First-principles data

[r²SCAN] La2AlSi2 [Cmcm]: volume = 24.4 Å³/atom